Computed values

- trigonal Pt3Cu2 (#164): GGA-PBEsol N(E) within ~0.4 eV of EF 0.839 states/eV per atom
- As2SSe2 (C2/m), Si substituting for As (6-fold site), 1 in 12: r²SCAN+D3(BJ) ΔE_sub -0.38 eV
- Ir4P5N3 (P1): r²SCAN (remark: doubtful: the gap is so narrow that the bands may be inverted) average electron effective mass 1.33 m₀
- AgInSe2 (R-3m), Ti substituting for In, 1 in 7: r²SCAN unit-cell edge length a 3.948 Å, c-axis lattice parameter 19.84 Å, mean dopant–neighbour distance over the 6 closest atoms 2.629 Å, relative change in volume per atom -1.092 %
- TiTaSi (P4/nmm): HSE N(E) within ~0.2 eV of EF 0.406 states/eV per atom
- HfTi3N4Se2 (Cm): GGA-PBEsol heat of formation -1.47 eV atom⁻¹
- monoclinic YPd2Au8 (#12): HSE calculated band gap 0.00 eV
- cubic Pt3Pb7 (#229): PET-OMAD-S (machine-learned potential) heat of formation -0.09 eV atom⁻¹
- Ti3Ir2NiIn2Al (Amm2), (010) surface, 19.0 Å film: HSE12 WF 4.29 eV
- CaBe2Ge2-type CeNi2As2 (100) surface, 6.3 Å thick film: r²SCAN WF 4.01 eV
- Mg8C8GeN15 (C2/m), far pair: HISS (remark: doubtful: it includes the strain energy of another functional's geometry) pairwise interaction energy ΔE_int (positive = repulsive) -0.654 eV
- monoclinic Sr2FeAs2O6 (#12): HSE (remark: doubtful) calculated largest Eg near the Fermi energy 2.962 eV
- MgGa2Al2 (I4/mmm), (100) surface, 10.3 Å film: r²SCAN surface energy γ 0.83 J/m2
- orthorhombic B4N3P (#38), neutral point defect Vac(B) (next to 2 N), simulation box of 64 atoms: rMS-RPBEl (remark: doubtful) total magnetization of the cell 0.326 Bohr magnetons, highest spin magnetic moment among all atomic sites 0.021 Bohr magnetons
- monoclinic GaVO4 (001) surface (#12), 18.6 Å thick film: r²SCAN conduction band minimum below the vacuum level 4.83 eV
- Li2TeCl6 (P-31m), sheet, 1 layer: r²SCAN+D3(BJ)-ATM cleaving energy 0.15 J/m2
- trigonal AgAl5 (#156), neutral point defect B(i), aluminum-rich, 48 atoms/cell: MS1 (remark: doubtful: it includes the strain energy of another functional's geometry) defect formation energy 0.99 eV
- Si2Ge3C3 (Cm): GFN1-xTB (tight binding) θD^el 559.0 K
- tetragonal Hf2NbSb (#123), point defect Ta(Nb), site fraction 1/8: HSE ΔE_sub 0.24 eV
- SrPtIn (P213), (001) surface, 14.0 Å film: GGA-PBEsol WF 3.66 eV
- monoclinic Ti4Mo3 (#8): GGA-PBEsol softest optical mode frequency at q = 0 (negative if unstable) 117.8 1/cm
- tetragonal Y2Pt2Ga (#127): r²SCAN ρ_calc 10.03 g/cc, average nearest-neighbor distance 2.821 Å, unit-cell edge length a 7.512 Å, c-axis lattice parameter 3.741 Å, average bond length from Ga to its 14 closest atoms 3.288 Å
- anti-CdI2-type Ti2O, point defect Pb(Ti), site fraction 1/18: GFN1-xTB (tight binding) N(E) within ~0.4 eV of EF 2.703 states/eV per atom
- cubic NpS (#225), neutral point defect Vac(S), simulation box of 32 atoms: HSE total magnetization of the cell 68.62 Bohr magnetons, highest spin magnetic moment among all atomic sites 3.675 Bohr magnetons
- MgSc4PdCu2 (R-3m): PET-OMAD-S (machine-learned potential) heat of formation -0.35 eV atom⁻¹
- La2YNi (Pnma): GGA-PBEsol unit-cell edge length a 6.932 Å, b-axis length 10.03 Å, c-axis lattice parameter 6.287 Å
- monoclinic Cu11Sb3 (#6), neutral point defect Cu(Sb) (site 1 of 3), simulation box of 28 atoms: r²SCAN N(E) within ~0.4 eV of EF 0.265 states/eV per atom
- VTe2H (R3m), sheet, 2 layers: HISS calculated smallest valence-to-conduction band gap at the same k-point 2.106 eV
- monoclinic HgZn6S5Se2 (#8), point defect N(S) (site 1 of 5), site fraction 1/15: GGA-PBEsol (remark: doubtful: it relaxed to a cell whose proportions differ from the given one's by over 8%) ΔE_sub 2.81 eV
- tetragonal Y4CNO2 (#139), neutral point defect Vac(C), simulation box of 32 atoms: r²SCAN N(E) within ~0.4 eV of EF 0.221 states/eV per atom
- monoclinic InGa2As3 (100) surface (#5), 12.3 Å thick film: r²SCAN surface energy γ 0.64 J/m2
- orthorhombic MoCo2Ni (#69): SevenNet-0 (machine-learned potential) mean atomic volume 11.8 Å3/atom